Simulation summary

r2SCAN gives AgSi15C16 (Cm) a total magnetic moment per atom of 0.0 μB per atom.
r2SCAN gives Zr6Nb2O17 (C2) a total magnetic moment per atom of 0.0 μB per atom.
r²SCAN+rVV10 predicts that Th5Os2 (C2/c) has a ρ of 13.10 g/cm3, a decomposition energy ΔEd (compound minus competing phases) of 56 meV per atom, a crystal binding energy relative to isolated atoms of 7.24 eV atom⁻¹ and a density of states at the Fermi level of 1.02 per eV per atom.
r2SCAN gives SnNbHf (I4/mmm) a shear elastic modulus of 40 GPa and an elastic modulus (E) of 109 GPa.
HSE06 gives MnBi4Si5O18 (Pm) a calculated Eg (direct) of 2.66 eV, a ρ of 5.55 g/cm3 and a decomposition energy ΔEd (compound minus competing phases) of 63 meV per atom.
r2SCAN predicts that Nb36LiB24 (P4/m) (spin-restricted) has an E_form of -0.6 eV atom⁻¹.
r2SCAN predicts that interstitial H in Cu7Ga5 (P-1) has a binding energy of a single interstitial H atom of -0.93 eV, a volume change on inserting one H atom of 6.1 Å^3 and a difference in total cell magnetic moment (with minus without one interstitial H atom) of 0.00 Bohr magnetons.
a search for surface states (r²SCAN+rVV10) predicts that Sn2HgMgP4 (I-4) (remark: may differ on a face or cut of like energy) has a calculated surface Eg with a semi-local functional of 0.65 eV.
r2SCAN gives the (100) surface of Zn5K2As4 (Cmcm) a surface energy σ of 0.4 J m-2.
r2SCAN predicts that Ti3Al5N8 (R-3m) has a volume of 9 Å³/atom.
r2SCAN gives Ca7V3N9 (P21/m) a total magnetic moment per atom of 0.0 μB per atom.
r²SCAN+rVV10 predicts that the (111) surface of CuAg2AsSe4 (I-42m) has a surface energy σ of 0.4 J m-2.
a fit to the RPA's screening (on r²SCAN's bands) predicts that KScHBP2O9 (P-1) has an inverse screening length of 1.41 Å⁻¹.
r2SCAN predicts that Ca2CdSbP (Cmc21) has a shear elastic modulus of 31 GPa and an elastic modulus (E) of 76 GPa.
r²SCAN+U gives Cr8O21 (P-1) a calculated Eg (direct) of 1.56 eV.
HSE06 predicts that ScTa(AsO4)2(SO4) (Cc) has a calculated Eg (direct) of 5.23 eV and a calculated band gap with SOC of 5.17 eV.